According to ωB97M-V/SMD//B3LYP-D4, the second transition state in the aqueous oxidation of the Ge-Si bond of Ge(SiH3)3-SiH3 (a cluster model of SiGe) by H2O2 with NH3 (3 further explicit waters, etchant at 1 mol/L, its parts already together, multistep oxidation; at this point: Ge-Si breaks) has a Ge–Si(leaving group) Wiberg bond index of 0.19, an IAO charge on the central Ge atom of -0.52 e and a net atomic charge of the leaving Si from IAO population analysis of 0.92 e.